crystal, space group, case, theory, remark, result
Sr₂Cu₂CoO₂Se₂(100) surface, I4/mmm, 7.8 Å thick film, PBEsol, -, mean nearest-neighbour (NN) spacing 2.238 angstrom; distance between the top and bottom atomic planes of the slab 6.649 angstrom; shortest interatomic distance 1.877 angstrom
Ti₃Se(110) surface, I-4, 14.2 Å thick film, r²SCAN, -, mean nearest-neighbour (NN) spacing 2.567 angstrom; distance between the top and bottom atomic planes of the slab 12.63 angstrom; shortest interatomic distance 2.525 angstrom
LaLuO3, P3m1, "(11-20) surface, 3.7 Å film", r²SCAN, -, mean nearest-neighbour (NN) spacing 2.151 angstrom; distance between the top and bottom atomic planes of the slab 2.584 angstrom; shortest interatomic distance 2.111 angstrom
In₄AlP₂Sb₃(100) surface, C2, 19.5 Å thick film, r²SCAN, -, mean nearest-neighbour (NN) spacing 2.579 angstrom; distance between the top and bottom atomic planes of the slab 19.76 angstrom; shortest interatomic distance 2.387 angstrom
PdAu₂Zn₆(100) surface, C2/m, 4.2 Å thick film, r²SCAN, -, mean nearest-neighbour (NN) spacing 2.656 angstrom; distance between the top and bottom atomic planes of the slab 2.866 angstrom; shortest interatomic distance 2.598 angstrom
CdHg₂Te₃(010) surface, Cc, 20.7 Å thick film, r²SCAN, -, mean nearest-neighbour (NN) spacing 2.811 angstrom; distance between the top and bottom atomic planes of the slab 19.04 angstrom; shortest interatomic distance 2.771 angstrom
CoPt₂Cu₂(10-11) surface, R-3m, 6.9 Å thick film, PBEsol, -, mean nearest-neighbour (NN) spacing 2.495 angstrom; distance between the top and bottom atomic planes of the slab 6.240 angstrom; shortest interatomic distance 2.443 angstrom
Ti₂TaNbC₄(110) surface, P4mm, 11.0 Å thick film, r²SCAN, -, mean nearest-neighbour (NN) spacing 2.113 angstrom; distance between the top and bottom atomic planes of the slab 8.926 angstrom; shortest interatomic distance 2.049 angstrom
K₂IrBr₆(111) surface, Fm-3m, 17.6 Å thick film, r²SCAN, -, mean nearest-neighbour (NN) spacing 2.716 angstrom; distance between the top and bottom atomic planes of the slab 14.74 angstrom; shortest interatomic distance 2.479 angstrom
TiMo₂Al₂, -, "slab model of the (100) surface, film thickness ~10 Å, plane indexed on the ordered lattice, Ge replacing the outermost Al atoms", PBEsol, -, mean nearest-neighbour (NN) spacing 2.539 angstrom; distance between the outermost atomic planes 8.679 angstrom; nearest-neighbour separation between a substitutional atom and the host film 2.531 angstrom
YTiF6, Fm-3m, "(001) surface, 8.2 Å film", r²SCAN, -, mean nearest-neighbour (NN) spacing 1.981 angstrom; distance between the top and bottom atomic planes of the slab 8.267 angstrom; shortest interatomic distance 1.771 angstrom
Sc2NiCu6, C2/m, "(100) surface, 10.9 Å film", r²SCAN, -, mean nearest-neighbour (NN) spacing 2.483 angstrom; distance between the top and bottom atomic planes of the slab 10.41 angstrom; shortest interatomic distance 2.383 angstrom
Mn₂TiSe₄(010) surface, Cm, 8.7 Å thick film, r²SCAN, -, mean nearest-neighbour (NN) spacing 2.501 angstrom; distance between the top and bottom atomic planes of the slab 8.759 angstrom; shortest interatomic distance 2.395 angstrom
ScNiGa₂(010) surface, Cmcm, 4.7 Å thick film, r²SCAN, -, mean nearest-neighbour (NN) spacing 2.530 angstrom; distance between the top and bottom atomic planes of the slab 3.074 angstrom; shortest interatomic distance 2.442 angstrom
CaNi₄Ge₆(001) surface, I-42m, 13.1 Å thick film, r²SCAN, -, mean nearest-neighbour (NN) spacing 2.370 angstrom; distance between the top and bottom atomic planes of the slab 12.41 angstrom; shortest interatomic distance 2.230 angstrom
NbO-type WN(110) surface, -, 3.9 Å thick film, r²SCAN, -, mean nearest-neighbour (NN) spacing 1.924 angstrom; distance between the top and bottom atomic planes of the slab 2.586 angstrom; shortest interatomic distance 1.906 angstrom
HgGeSe(010) surface, P2₁/m, 9.9 Å thick film, PBEsol, -, mean nearest-neighbour (NN) spacing 2.655 angstrom; distance between the top and bottom atomic planes of the slab 8.743 angstrom; shortest interatomic distance 2.412 angstrom
HfFeNiSi₂(100) surface, I-4m2, 5.5 Å thick film, PBEsol, -, mean nearest-neighbour (NN) spacing 2.318 angstrom; distance between the top and bottom atomic planes of the slab 4.106 angstrom; shortest interatomic distance 2.172 angstrom
TaRh₆Pt₅(010) surface, Cmmm, 17.4 Å thick film, r²SCAN, -, mean nearest-neighbour (NN) spacing 2.680 angstrom; distance between the top and bottom atomic planes of the slab 15.42 angstrom; shortest interatomic distance 2.626 angstrom
TaCo₂Al₅(100) surface, I4/mmm, 3.9 Å thick film, r²SCAN, -, mean nearest-neighbour (NN) spacing 2.467 angstrom; distance between the top and bottom atomic planes of the slab 2.108 angstrom; shortest interatomic distance 2.407 angstrom
PtSeTe(010) surface, C2/m, 8.0 Å thick film, PBEsol, -, mean nearest-neighbour (NN) spacing 2.504 angstrom; distance between the top and bottom atomic planes of the slab 6.014 angstrom; shortest interatomic distance 2.404 angstrom
MgIn₈(001) surface, I4/mmm, 9.8 Å thick film, r²SCAN, -, mean nearest-neighbour (NN) spacing 3.170 angstrom; distance between the top and bottom atomic planes of the slab 7.475 angstrom; shortest interatomic distance 3.161 angstrom
KAgSe(100) surface, P4/nmm, 17.8 Å thick film, HSE06, -, mean nearest-neighbour (NN) spacing 2.918 angstrom; distance between the top and bottom atomic planes of the slab 16.00 angstrom; shortest interatomic distance 2.610 angstrom
SrMnZrN3, -, "(110) film, about 9 Å thick (on the ordered crystal's own axes), with Ba for the outermost Sr", PBEsol, -, mean nearest-neighbour (NN) spacing 2.007 angstrom; distance between the outermost atomic planes 9.182 angstrom; nearest-neighbour separation between a substitutional atom and the host film 2.558 angstrom
Ti₂TaNi₂Al₅(101) surface, P4/mbm, 5.3 Å thick film, r²SCAN, -, mean nearest-neighbour (NN) spacing 2.432 angstrom; distance between the top and bottom atomic planes of the slab 4.673 angstrom; shortest interatomic distance 2.289 angstrom
NaCd₄As₃(11-20) surface, R-3m, 11.1 Å thick film, r²SCAN, -, mean nearest-neighbour (NN) spacing 2.712 angstrom; distance between the top and bottom atomic planes of the slab 9.549 angstrom; shortest interatomic distance 2.590 angstrom
SrAg₂GeSi(100) surface, I4mm, 8.7 Å thick film, r²SCAN, -, mean nearest-neighbour (NN) spacing 2.617 angstrom; distance between the top and bottom atomic planes of the slab 7.115 angstrom; shortest interatomic distance 2.325 angstrom
Cr₅Ir(110) surface, P4/mmm, 4.0 Å thick film, PBEsol, doubtful, mean nearest-neighbour (NN) spacing 2.376 angstrom; distance between the top and bottom atomic planes of the slab 1.996 angstrom; shortest interatomic distance 2.346 angstrom
HgGa2Se2, C2/m, "(010) surface, 5.6 Å film", PBEsol, -, mean nearest-neighbour (NN) spacing 2.522 angstrom; distance between the top and bottom atomic planes of the slab 4.136 angstrom; shortest interatomic distance 2.290 angstrom
UIr₂Ge₂(100) surface, P4/nmm, 6.2 Å thick film, PBEsol, not the ground state, mean nearest-neighbour (NN) spacing 2.530 angstrom; distance between the top and bottom atomic planes of the slab 5.411 angstrom; shortest interatomic distance 2.353 angstrom
RuIr₂Cu₂Al₄(100) surface, I-4m2, 4.0 Å thick film, r²SCAN, -, mean nearest-neighbour (NN) spacing 2.424 angstrom; distance between the top and bottom atomic planes of the slab 3.771 angstrom; shortest interatomic distance 2.405 angstrom
BeTlBr₃(001) surface, C2/m, 21.7 Å thick film, HSE06, -, mean nearest-neighbour (NN) spacing 2.383 angstrom; distance between the top and bottom atomic planes of the slab 20.11 angstrom; shortest interatomic distance 2.129 angstrom